Calculated properties

interstitial C near the interface of SiO2 on 4H-SiC(11-20), 0.9 Å into the 4H-SiC from interface 1, bonded to 1 C + 2 Si at charge +2, bonded to 1 C + 3 Si at charge -2 by HSE (remark: one site in one model; a lower state of another sort isn't counted; the defect moves or rebonds away from this site; this method missed its lab check) -> transition level above valence band of 4H-SiC (+1/0) 0.77 eV, transition level below conduction band of 4H-SiC (+1/0) 2.37 eV, transition level above valence band of amorphous SiO2 (+1/0) 3.17 eV, transition level below conduction band of amorphous SiO2 (+1/0) 4.30 eV